Compound  Space group  Case  Theory  γ_surf [J/m²]
ZrPt2Cu  Pmmn  (001) surface  r²SCAN  1.52
monoclinic AgInMo2O8  C2  (010) face  r²SCAN  0.24
triclinic Pb15MnS48  P1  (101) face  r2SCAN+rVV10  0.28
hexagonal CaZnGe  P6_3/mmc  (11-24) face  r²SCAN  0.97
orthorhombic SrLu2O4  Pnma  (001) face  r²SCAN  1.12
W2N3  Cm  (13-2) surface  r²SCAN  2.61
monoclinic SrLaMgRuO6  Pc  (10-1) face  r²SCAN  1.51
TiTe5  Cmcm  (021) surface  r2SCAN+rVV10  0.24